compound; space group; theory; result
Be3ZnTe3S; R3m; DFT-r2SCAN; "shear modulus (Hill average) 40.73 GPa; Young's modulus (Hill average) 100.8 GPa; energy of mixing from Be3ZnTe4 and Be3ZnS4 in the P-43m structure 64.16 meV/atom; Poisson's ratio (Hill average) 0.237; longitudinal speed of sound in a polycrystal 4.943 km/s; transverse speed of sound in a polycrystal 2.900 km/s"
orthorhombic lanthanum indium germanide La₃InGe; Fmmm; PET-MAD-S 1.6 (machine-learned potential); "shear modulus (Hill average) 25.63 GPa; Young's modulus (Hill average) 66.34 GPa; highest zone-centre vibration of the computed cell 172.9 cm⁻¹; Poisson's ratio (Hill average) 0.294; longitudinal speed of sound in a polycrystal 3.602 km/s; transverse speed of sound in a polycrystal 1.945 km/s"
triclinic ReSeTe; P1̄; MACE-MPA-0+D3(BJ) (machine-learned potential); "shear modulus (Hill average) 36.40 GPa; Young's modulus (Hill average) 93.66 GPa; Poisson's ratio (Hill average) 0.286"
monoclinic In₄PAsBiSb; Pm; DFT-PBEsol; "shear modulus (Hill average) 20.04 GPa; Young's modulus (Hill average) 52.73 GPa; highest zone-centre vibration of the computed cell 272.6 cm⁻¹; energy of mixing from In4PAsSb2 and In4PAsBi2 in the Amm2 structure 1.780 meV/atom; Poisson's ratio (Hill average) 0.316; longitudinal speed of sound in a polycrystal 3.537 km/s"
YLu5Al2N2; I4/mmm; MACE-MPA-0 (machine-learned potential); "shear modulus (Hill average) 75.88 GPa; Young's modulus (Hill average) 179.4 GPa; highest zone-centre vibration of the computed cell 423.0 cm⁻¹; energy of mixing from Y3AlN and Lu3AlN in the Pm-3m structure 2.088 meV/atom; Poisson's ratio (Hill average) 0.182; longitudinal speed of sound in a polycrystal 4.777 km/s"
tetragonal beryllium zinc tin arsenide BeZnSn₂As₄; I4̄2m; PET-MAD-S 1.6 (machine-learned potential); "shear modulus (Hill average) 36.59 GPa; Young's modulus (Hill average) 91.38 GPa; elastic constant C11 95.25 GPa; elastic constant C12 44.30 GPa; elastic constant C13 43.51 GPa; elastic constant C33 92.53 GPa"
triclinic AuTe₂Br; P1; r2SCAN+D3(BJ); "shear modulus (Hill average) 9.46 GPa; Young's modulus (Hill average) 26.12 GPa; Poisson's ratio (Hill average) 0.380"
hexagonal AlRbPH; P6₃mc; PET-OMat-S (machine-learned potential); "shear modulus (Hill average) 23.32 GPa; Young's modulus (Hill average) 57.32 GPa; elastic constant C11 80.02 GPa; elastic constant C12 28.93 GPa; elastic constant C13 14.84 GPa; elastic constant C33 51.52 GPa"
monoclinic Fe₂Co₈Ni₅Pd intermetallic; Cm; PET-OMat-S (machine-learned potential); "shear modulus (Hill average) 88.32 GPa; Young's modulus (Hill average) 224.2 GPa; highest zone-centre vibration of the computed cell 301.7 cm⁻¹; energy of mixing from FeCo4Pd3 and FeCo4Ni3 in the Pm structure 4.618 meV/atom; Poisson's ratio (Hill average) 0.269; longitudinal speed of sound in a polycrystal 5.553 km/s"
trigonal titanium niobium aluminum carbide TiNb₇Al₄C₄; P3m1; PET-OMat-S (machine-learned potential); "shear modulus (Hill average) 101.2 GPa; Young's modulus (Hill average) 249.9 GPa; elastic constant C11 281.5 GPa; elastic constant C12 72.94 GPa; elastic constant C13 112.5 GPa; elastic constant C33 259.0 GPa"
MgZn4Se5; I-4; PET-OMat-S (machine-learned potential); "shear modulus (Hill average) 24.74 GPa; Young's modulus (Hill average) 64.32 GPa; elastic constant C11 80.73 GPa; elastic constant C12 36.61 GPa; elastic constant C13 43.14 GPa; elastic constant C33 74.51 GPa"
orthorhombic Ag₁₂CuAu intermetallic; Cmmm; PET-OMat-S (machine-learned potential); "shear modulus (Hill average) 22.32 GPa; Young's modulus (Hill average) 61.95 GPa; highest zone-centre vibration of the computed cell 158.0 cm⁻¹; energy of mixing from Ag6Cu and Ag6Au in the I4/mmm structure -1.622 meV/atom; Poisson's ratio (Hill average) 0.388; longitudinal speed of sound in a polycrystal 3.390 km/s"
tetragonal calcium magnesium fluoride CaMgF₄; I4₁md; PET-OMat-S+D3(BJ) (machine-learned potential); "shear modulus (Hill average) 22.92 GPa; Young's modulus (Hill average) 62.63 GPa; energy of mixing from MgF2 and CaF2 in the P42/mnm structure 33.67 meV/atom; Poisson's ratio (Hill average) 0.366; longitudinal speed of sound in a polycrystal 6.140 km/s; transverse speed of sound in a polycrystal 2.824 km/s"
tetragonal Mn₂Ni₂PdCu intermetallic; I4/mmm; MACE-MPA-0 (machine-learned potential); "shear modulus (Hill average) 41.32 GPa; Young's modulus (Hill average) 113.6 GPa; highest zone-centre vibration of the computed cell 244.2 cm⁻¹; energy of mixing from Mn2Pd3Cu and Mn2Ni3Cu in the P4/mmm structure 47.47 meV/atom; Poisson's ratio (Hill average) 0.374; longitudinal speed of sound in a polycrystal 4.954 km/s"
CsRbV2N4; F-43m; DFT-PBEsol; "shear modulus (Hill average) 40.66 GPa; Young's modulus (Hill average) 108.8 GPa; highest zone-centre vibration of the computed cell 1056 cm⁻¹; Poisson's ratio (Hill average) 0.338; longitudinal speed of sound in a polycrystal 6.110 km/s; transverse speed of sound in a polycrystal 3.022 km/s"
PtNiCu6; C2/m; MACE-MPA-0 (machine-learned potential); "shear modulus (Hill average) 54.04 GPa; Young's modulus (Hill average) 145.0 GPa; Poisson's ratio (Hill average) 0.341; longitudinal speed of sound in a polycrystal 4.585 km/s; transverse speed of sound in a polycrystal 2.250 km/s; elastic Debye temperature 325.5 K"